Calculated properties

Calculations on orthorhombic RhCo₂Ni₂ [Immm] with DFT-LDA (remark: doubtful: it includes the strain energy of another functional's geometry) yield a ΔH_mix relative to RhCo₄ (Immm) and RhNi₄ (Immm) of -4.870 meV/atom.